Simulation summary

formula  case  theory  remark  stable charge with the Fermi level at the VBM of orthorhombic Hf0.5Zr0.5O2 [e]  stable charge with the Fermi level at the CBM of orthorhombic Hf0.5Zr0.5O2 [e]
vacant O site near the interface of orthorhombic-phase Hf0.5Zr0.5O2(100) on amorphous Al2O3  2.3 Å from interface 1 in a-Al2O3, coordinated by 3 Al  HSE06  one site in one model; shallow levels aren't counted; a lower structure may be missing  2  0.00